## the aqueous cleavage of the Ge-Ge bond of Ge(GeH3)(OH)2-GeH3 (a cluster model of germanium) by OH⁻, 4 further explicit waters, etchant at 1 mol/L, associative path
r²SCAN-D4/SMD//B3LYP-D4 results
remark: this method missed its lab check; the change with temperature is unreliable; ωB97M-V's barriers for Ge and SiGe are far above those from measured etch rates
common logarithm of the transition-state theory (TST) rate per bond per second in 1 molar etchant at 80 °C: 3.3

## the aqueous oxidation of the Si-H bond of Si(SiH3)F2-H (a cluster model of silicon) by H2O2 with HF, 3 further explicit waters, etchant at 1 mol/L, its parts already together, multistep oxidation
PBE0-D3(BJ)/SMD//B3LYP-D4 results
remark: this method missed its lab check; the change with temperature is unreliable
log₁₀(k_TST/s⁻¹) per bond (80 °C, [preassociated etchant] = 1 M): 1.0

## TiF3-NHTi(OH)3 + HF reaction in water (Ti–N cleavage, cluster model of an oxidized Ti nitride surface), pathway with the entering group first bound to the metal, at 1 M etchant with 3 more explicit waters
LC-ωPBE-D3(BJ)/SMD//B3LYP-D4 results
remark: this method missed its lab check; the change with temperature is unreliable; the metal has fewer neighbors than in many solids, so may react far more easily than its film; the metal may hold too few waters; ωB97M-V's barriers on metals are below measured ones; forms with a further bridge, which can be much lower, were left out
common logarithm of the transition-state theory (TST) rate per bond per second in 1 molar etchant at 80 °C: 7.3

## wet-etch step in which HF in water breaks the Ga-O bond of the Ga2O3 cluster model GaF2(H2O)-OGa(OH)2(H2O), pathway with the entering group first bound to the metal, at 1 M etchant with 3 more explicit waters
PBE0-D3(BJ)/SMD//B3LYP-D4 results
remark: this method missed its lab check; the change with temperature is unreliable; the metal has fewer neighbors than in many solids, so may react far more easily than its film; the metal may hold too few waters; ωB97M-V's barriers on metals are below measured ones; forms with a further bridge, which can be much lower, were left out
common logarithm of the transition-state theory (TST) rate per bond per second in 1 molar etchant at 80 °C: 8.6

## aqueous-phase rupture of the Si–O linkage by the OH⁻ ion in tin silicate modeled as the cluster SiF3-OSn(OH)3, explicit solvation by 3 further H2O, 1 mol dm⁻³ etchant, by an associative mechanism
r²SCAN-D4/SMD//B3LYP-D4 results
remark: this method missed its lab check; the change with temperature is unreliable; the metal has fewer neighbors than in many solids, so may react far more easily than its film; the metal may hold too few waters; forms with a further bridge, which can be much lower, were left out
common logarithm of the transition-state theory (TST) rate per bond per second in 1 molar etchant at 80 °C: 8.6

## wet-etch step in which H2SO4 in water breaks the Ga-N bond of the GaN cluster model Ga(OH)2(H2O)-NHGa(OH)2(H2O), reactants plus 3 explicit H2O, preformed etchant complex conc. 1 M, incoming group attaches to the metal first
LC-ωPBE-D3(BJ)/SMD//B3LYP-D4 results
remark: this method missed its lab check; the change with temperature is unreliable; the metal has fewer neighbors than in many solids, so may react far more easily than its film; the metal may hold too few waters; ωB97M-V's barriers on metals are below measured ones; forms with a further bridge, which can be much lower, were left out
log₁₀(k_TST/s⁻¹) per bond (80 °C, [preassociated etchant] = 1 M): 1.6
log₁₀(k_TST/s⁻¹) per bond (160 °C, [preassociated etchant] = 1 M): 3.9

## aqueous GeH2(SiH3)-SiH3 + HF2⁻ reaction (Ge–Si cleavage, SiGe cluster model), direct reaction in 1 M etchant without forming an adduct, 2 extra explicit solvent waters
PBE0-D3(BJ)/SMD//B3LYP-D4 results
remark: this method missed its lab check; the change with temperature is unreliable; ωB97M-V's barriers for Ge and SiGe are far above those from measured etch rates
common logarithm of the transition-state theory (TST) rate per bond per second in 1 molar etchant at 80 °C: -12.3

## reaction SiF3-OSiH3 + CH3COOH (aq, Si-O cleavage, SiO2 cluster model), explicit solvation by 3 further H2O, 1 mol dm⁻³ etchant, by an associative mechanism
r²SCAN-D4/SMD//B3LYP-D4 results
remark: this method missed its lab check; the change with temperature is unreliable
common logarithm of the transition-state theory (TST) rate per bond per second in 1 molar etchant at 80 °C: 4.3

## aqueous cleavage of the Si-O bond of Si(OSiH3)2(O⁻)-OSiH3 (a cluster model of SiO2 in an alkali) by F⁻, explicit solvation by 3 further H2O, 1 mol dm⁻³ etchant, by an associative mechanism
LC-ωPBE-D3(BJ)/SMD//B3LYP-D4 results
remark: this method missed its lab check; the change with temperature is unreliable; a structure keeps a stray imaginary mode; continuum solvation is poor at so high a charge
common logarithm of the transition-state theory (TST) rate per bond per second in 1 molar etchant at 80 °C: -1.5

## wet-etch step in which HF in water breaks the Hf-O bond of the HfO2 cluster model Hf(OH)3-OHf(OH)3, pathway with the entering group first bound to the metal, at 1 M etchant with 4 more explicit waters
r²SCAN-D4/SMD//B3LYP-D4 results
remark: this method missed its lab check; the change with temperature is unreliable; the metal has fewer neighbors than in many solids, so may react far more easily than its film; the metal may hold too few waters; ωB97M-V's barriers on metals are below measured ones; forms with a further bridge, which can be much lower, were left out
common logarithm of the transition-state theory (TST) rate per bond per second in 1 molar etchant at 80 °C: 5.8

## low-k organosilicate cluster model Si(CH3)2O(SiH2O) (ring), Si-O bond of Si(CH3)2-O, aqueous cleavage by HF, explicit solvation by 3 further H2O, 1 mol dm⁻³ etchant, by an associative mechanism
ωB97M-V/C-PCM//B3LYP-D4 results
remark: this method missed its lab check; the change with temperature is unreliable; a structure keeps a stray imaginary mode
common logarithm of the transition-state theory (TST) rate per bond per second in 1 molar etchant at 80 °C: 4.2

## the aqueous cleavage of the Ge-Ge bond of GeH-Ge at a corner of a ten-atom cage cut from germanium and capped with H, as on a (111) face (a cluster model of germanium) by HF2⁻, 3 further explicit waters, etchant at 1 mol/L, direct path with no adduct
PBE0-D3(BJ)/SMD//B3LYP-D4 results
remark: this method missed its lab check; the change with temperature is unreliable; rough, as its top isn't a saddle; ωB97M-V's barriers for Ge and SiGe are far above those from measured etch rates
common logarithm of the transition-state theory (TST) rate per bond per second in 1 molar etchant at 80 °C: -12.4